Ga6Te2SeS3, 2D sheet
functional: GGA-PBEsol
remark: doubtful: it includes the strain energy of another functional's geometry
energy of mixing from Ga3TeSe2 and Ga3TeS2 as such sheets: 0.951 meV/atom